TiTa2V3N6 (P3m1, No. 156)
functional: PBEsol+DMFT
largest lasting moment of a d shell in the paramagnet: 0.210 μB
largest instantaneous moment of a d shell: 1.681 μB
mass enhancement of the quasiparticles: 1.224

Ta2NbN3 (Cm, No. 8)
functional: PBEsol+DMFT
largest lasting moment of a d shell in the paramagnet: 0.000 μB
largest instantaneous moment of a d shell: 1.567 μB
mass enhancement of the quasiparticles: 1.030

Cr2FeAl (Pmmm, No. 47), +2.4% biaxial strain parallel to (001), zero out-of-plane strain
functional: PBEsol+DMFT
largest lasting moment of a d shell in the paramagnet: 0.736 μB
largest instantaneous moment of a d shell: 2.149 μB
mass enhancement of the quasiparticles: 1.784

LaCoSi (P4/nmm, No. 129)
functional: PBEsol+DMFT
largest lasting moment of a d shell in the paramagnet: 0.335 μB
largest instantaneous moment of a d shell: 1.423 μB
mass enhancement of the quasiparticles: 1.619

ordered MoIn0.5Ga0.5O3 (Pm, No. 6)
functional: PBEsol+DMFT
largest lasting moment of a d shell in the paramagnet: 1.873 μB
largest instantaneous moment of a d shell: 2.225 μB

Ti2Co3Al (Cmmm)
functional: PBEsol+DMFT
largest lasting moment of a d shell in the paramagnet: 0.401 μB
largest instantaneous moment of a d shell: 1.602 μB
mass enhancement of the quasiparticles: 1.635

Heusler TiCo2Sn
functional: PBEsol+DMFT
largest lasting moment of a d shell in the paramagnet: 0.550 μB
largest instantaneous moment of a d shell: 1.593 μB
mass enhancement of the quasiparticles: 2.050

D022 VPd3 (I4/mmm, No. 139)
functional: PBEsol+DMFT
largest lasting moment of a d shell in the paramagnet: 1.063 μB
largest instantaneous moment of a d shell: 2.211 μB
mass enhancement of the quasiparticles: 1.817

Zr2Co2NiIr (C2/m, No. 12)
functional: PBEsol+DMFT
largest lasting moment of a d shell in the paramagnet: 0.292 μB
largest instantaneous moment of a d shell: 1.497 μB
mass enhancement of the quasiparticles: 1.328

BaVAsO6 (P312, No. 149)
functional: PBEsol+DMFT
largest lasting moment of a d shell in the paramagnet: 0.000 μB
largest instantaneous moment of a d shell: 1.431 μB

Co2PtNi (I4/mmm, No. 139)
functional: PBEsol+DMFT
largest lasting moment of a d shell in the paramagnet: 1.250 μB
largest instantaneous moment of a d shell: 1.780 μB
mass enhancement of the quasiparticles: 2.861

titanium diboride (I41/amd, No. 141)
functional: PBEsol+DMFT
largest lasting moment of a d shell in the paramagnet: 0.035 μB
largest instantaneous moment of a d shell: 1.557 μB
mass enhancement of the quasiparticles: 1.075

SrCu3O4 (Cmmm, No. 65), -1% [010] uniaxial strain
functional: PBEsol+DMFT
largest lasting moment of a d shell in the paramagnet: 0.468 μB
largest instantaneous moment of a d shell: 0.910 μB
mass enhancement of the quasiparticles: 3.445

TaNbWMn (Imm2, No. 44)
functional: PBEsol+DMFT
largest lasting moment of a d shell in the paramagnet: 0.362 μB
largest instantaneous moment of a d shell: 2.032 μB
mass enhancement of the quasiparticles: 1.248

nickel germanide (P4/nmm, No. 129)
functional: PBEsol+DMFT
largest lasting moment of a d shell in the paramagnet: 0.027 μB
largest instantaneous moment of a d shell: 0.979 μB
mass enhancement of the quasiparticles: 1.163

RuPdNi2 (P4/mmm, No. 123), with the lattice vectors of MnPdNi2
functional: PBEsol+DMFT
largest lasting moment of a d shell in the paramagnet: 0.627 μB
largest instantaneous moment of a d shell: 1.662 μB
mass enhancement of the quasiparticles: 1.697

Pd3Cu (Pmmm)
functional: PBEsol+DMFT
largest lasting moment of a d shell in the paramagnet: 0.096 μB
largest instantaneous moment of a d shell: 0.674 μB
mass enhancement of the quasiparticles: 1.151

TiSn5In2O2 (I4/mmm)
functional: PBEsol+DMFT
largest lasting moment of a d shell in the paramagnet: 0.324 μB
largest instantaneous moment of a d shell: 1.452 μB
mass enhancement of the quasiparticles: 1.169

Nb2GaC (R-3m)
functional: PBEsol+DMFT
largest lasting moment of a d shell in the paramagnet: 0.079 μB
largest instantaneous moment of a d shell: 1.695 μB
mass enhancement of the quasiparticles: 1.073

TiCoGe (P-62m), +2.4% biaxial strain in the (0001) plane
functional: PBEsol+DMFT
largest lasting moment of a d shell in the paramagnet: 0.328 μB
largest instantaneous moment of a d shell: 1.616 μB
mass enhancement of the quasiparticles: 1.460

Sc3CoPd2Ag3Zn3 (Imm2, No. 44)
functional: PBEsol+DMFT
largest lasting moment of a d shell in the paramagnet: 0.751 μB
largest instantaneous moment of a d shell: 1.542 μB
mass enhancement of the quasiparticles: 1.474

ScRh3B2 (P6/mmm, No. 191)
functional: PBEsol+DMFT
largest lasting moment of a d shell in the paramagnet: 0.058 μB
largest instantaneous moment of a d shell: 1.238 μB
mass enhancement of the quasiparticles: 1.064

TiPt2S3Se3 (P3m1)
functional: PBEsol+DMFT
largest lasting moment of a d shell in the paramagnet: 0.049 μB
largest instantaneous moment of a d shell: 1.466 μB
mass enhancement of the quasiparticles: 1.092

W3VSe4Te4 (Pmm2, No. 25)
functional: PBEsol+DMFT
largest lasting moment of a d shell in the paramagnet: 0.451 μB
largest instantaneous moment of a d shell: 1.895 μB
mass enhancement of the quasiparticles: 1.323

MgLaNi2P2 (P-3m1), -0.5% biaxial strain in the (11-20) plane
functional: PBEsol+DMFT
largest lasting moment of a d shell in the paramagnet: 0.066 μB
largest instantaneous moment of a d shell: 0.949 μB
mass enhancement of the quasiparticles: 1.215

CaRhCoP2 (I-4m2, No. 119), shear strain of +1.5% between the [110] and [001] directions
functional: PBEsol+DMFT
largest lasting moment of a d shell in the paramagnet: 0.454 μB
largest instantaneous moment of a d shell: 1.427 μB
mass enhancement of the quasiparticles: 1.584

V4C3O (Cmmm, No. 65)
functional: PBEsol+DMFT
largest lasting moment of a d shell in the paramagnet: 0.099 μB
largest instantaneous moment of a d shell: 1.758 μB
mass enhancement of the quasiparticles: 1.244

niobium digermanide (I4/mmm, No. 139)
functional: PBEsol+DMFT
largest lasting moment of a d shell in the paramagnet: 0.082 μB
largest instantaneous moment of a d shell: 1.732 μB
mass enhancement of the quasiparticles: 1.073

rhombohedral LaFeO3 (R-3c)
functional: PBEsol+DMFT
largest lasting moment of a d shell in the paramagnet: 4.637 μB
largest instantaneous moment of a d shell: 4.670 μB

NaRhS2 (P-3m1, No. 164)
functional: PBEsol+DMFT
largest lasting moment of a d shell in the paramagnet: 0.000 μB
largest instantaneous moment of a d shell: 1.159 μB

Hf2RuZn (P4/mmm)
functional: PBEsol+DMFT
largest lasting moment of a d shell in the paramagnet: 0.027 μB
largest instantaneous moment of a d shell: 1.470 μB
mass enhancement of the quasiparticles: 1.040

Mn2SiMoC4 (P3m1)
functional: PBEsol+DMFT
largest lasting moment of a d shell in the paramagnet: 2.055 μB
largest instantaneous moment of a d shell: 2.657 μB